DFT results

OFR2 run on CaGa2Ge (P4/mmm) finished: average DOS within approximately ±0.4 eV of the Fermi level = 0.417 states/eV per atom
DFT-PBEsol run on Sr₂Ir₂CuSi₃ (Amm2), neutral Cu antisite on the Si site (next to 4 Ir and 1 Si), supercell of 32 atoms finished: average DOS within approximately ±0.4 eV of the Fermi level = 0.440 states/eV per atom
HSEsol run on Ti₂MoGa₂ (P4/mbm), Zn on the Ga site, 1 out of 12 finished: average DOS within approximately ±0.4 eV of the Fermi level = 0.507 states/eV per atom
TM run on Ca6Zn5Ga (C2/m) finished: average DOS within approximately ±0.4 eV of the Fermi level = 0.612 states/eV per atom
r²SCAN+D3(BJ)-ATM run on AgCu₃Zn₄ (P4/mmm), Au on the Cu site (site 3 of 3), 1 out of 12 finished: average DOS within approximately ±0.4 eV of the Fermi level = 0.242 states/eV per atom
r²SCAN+rVV10 run on Ca2Mg5As3N2 (I4/mmm), neutral C interstitial, 24-atom cell finished: average DOS within approximately ±0.4 eV of the Fermi level = 0.022 states/eV per atom
DFT-HSE06 run on Zr₃TiNb₃N₈ (R3̄m), neutral Zr monovacancy, supercell of 30 atoms finished: average DOS within approximately ±0.4 eV of the Fermi level = 0.175 states/eV per atom
DFT-HSE06 run on CaPd₂GeSi (P4/nmm), neutral Ge antisite on the Pd site (4-fold site), supercell of 40 atoms finished: average DOS within approximately ±0.4 eV of the Fermi level = 0.334 states/eV per atom